Q: What does DFT (r2SCAN) give for ZnCdO<sub>2</sub> [P4/mmm]?
A: The volume is 11.6 Å³ per atom.